| formula | case | theory | remark | result |
|---|---|---|---|---|
| a free-standing (001) film of 5 cation layers cut from θ (C2/m) Al2O3 | indexed on a 11.8 × 2.9 × 5.6 Å cell, bare | HSE06 on r²SCAN+rVV10 geometries | not checked against measurements; the k-mesh can miss a band edge | bulk-referenced EA on the higher-vacuum-level side of the slab 2.74 eV; E_vac − E_CBM(bulk) at the face with the lower vacuum level 2.39 eV |
| a free-standing (011) film of 8 cation layers cut from monoclinic (P21/c) Hf0.5Zr0.5O2 | Hf and Zr in alternate planes, with 5 H2O taken up on each face per 38 Å² cell | one-shot HSE06 on r²SCAN+rVV10 orbitals and geometries | not checked against measurements; some molecules are loosely bound and turn easily; sensitive to the arrangement of H; the k-mesh can miss a band edge | Eea relative to the bulk conduction-band edge (mean of both sides) 1.10 eV |